Ba2Bi2O5 (space group P21/c, No. 14); MS2 (remark: doubtful); harmonic average of the effective mass of holes over crystal directions: 1.132 mₑ
ordered MoS0.5Se1.5 (space group P-3m1, No. 164), +1.5% biaxial strain in the (0001) plane; PBE+D3(BJ); harmonic average of the effective mass of holes over crystal directions: 0.807 mₑ; strain energy: 5.796 meV per atom; ⟨σ∥⟩ (tension positive): 3.327 GPa
ZnGaAlO4 (space group Imma, No. 74), +1% biaxial strain in the (001) plane; PBEsol (remark: doubtful); harmonic average of the effective mass of holes over crystal directions: 1.528 mₑ
ordered Hf0.75Zr0.25O2 (space group P-42m, No. 111), +1% uniaxial strain along [001]; PBE; harmonic average of the effective mass of holes over crystal directions: 1.305 mₑ; strain energy: 0.757 meV per atom; axial stress under uniaxial loading (tensile positive): 2.465 GPa